{"formula": "Rh2Cu5", "sg": "C2/c", "xc": "HSEsol", "near-Fermi-level density of states (DOS, window half-width ≈ 0.4 eV) [states/eV per atom]": 0.519}
{"formula": "BaLaGeSn", "sg": "Amm2", "xc": "DFT (r2SCAN)", "near-Fermi-level density of states (DOS, window half-width ≈ 0.4 eV) [states/eV per atom]": 0.742}
{"formula": "La5PdCu2", "sg": "Fmmm", "xc": "DFT (PBEsol)", "near-Fermi-level density of states (DOS, window half-width ≈ 0.4 eV) [states/eV per atom]": 1.253}
{"formula": "Co2AlGe", "sg": "P4/mmm", "xc": "HSEsol", "near-Fermi-level density of states (DOS, window half-width ≈ 0.4 eV) [states/eV per atom]": 0.240}
{"formula": "SrPd3P", "sg": "C2/m", "xc": "DFT (PBEsol)", "near-Fermi-level density of states (DOS, window half-width ≈ 0.4 eV) [states/eV per atom]": 0.409}
{"formula": "NbWV2S8", "sg": "Pmm2", "case": "neutral Nb_i, calculated in a cell of 24 atoms", "xc": "r2SCAN+D3(BJ)", "remark": "doubtful", "near-Fermi-level density of states (DOS, window half-width ≈ 0.4 eV) [states/eV per atom]": 0.282, "spin polarisation of the electronic states near the Fermi level [%]": -6.85, "total spin moment per cell [Bohr magnetons]": 0.371, "highest spin magnetic moment among all atomic sites [Bohr magnetons]": 0.791}
{"formula": "RuCo4Ni2", "sg": "I4mm", "case": "neutral Co vacancy (next to 4 Co, 4 Ni and 4 Ru), 35-atom cell", "xc": "r2SCAN+rVV10", "near-Fermi-level density of states (DOS, window half-width ≈ 0.4 eV) [states/eV per atom]": 1.008, "spin polarisation of the electronic states near the Fermi level [%]": -48.73, "total spin moment per cell [Bohr magnetons]": 44.73, "highest spin magnetic moment among all atomic sites [Bohr magnetons]": 1.987}
{"formula": "V2Al3", "sg": "Cmcm", "xc": "DFT (r2SCAN)", "near-Fermi-level density of states (DOS, window half-width ≈ 0.4 eV) [states/eV per atom]": 0.784}
{"formula": "Ru3NiAl6", "sg": "Amm2", "case": "neutral V_Ru (next to 9 Al, 1 Ni and 4 Ru), calculated in a cell of 30 atoms", "xc": "DFT (PBEsol)", "near-Fermi-level density of states (DOS, window half-width ≈ 0.4 eV) [states/eV per atom]": 0.377}
{"formula": "Ca8PN4", "sg": "F-43m", "case": "C_N, with 25% carbon", "xc": "WC", "remark": "doubtful: the average over energy may be far from the value at the Fermi level itself, and can even change the other way", "near-Fermi-level density of states (DOS, window half-width ≈ 0.4 eV) [states/eV per atom]": 0.575}
{"formula": "MgZr3N", "sg": "Pmmm", "case": "neutral Mg_Zr (site 2 of 2), calculated in a cell of 30 atoms", "xc": "DFT (PBEsol)", "near-Fermi-level density of states (DOS, window half-width ≈ 0.4 eV) [states/eV per atom]": 0.650}
{"formula": "Ag5Se4", "sg": "I4/m", "case": "Au_Ag (6-fold site), 1/15 substitution", "xc": "hybrid DFT (HSE06)", "near-Fermi-level density of states (DOS, window half-width ≈ 0.4 eV) [states/eV per atom]": 0.340}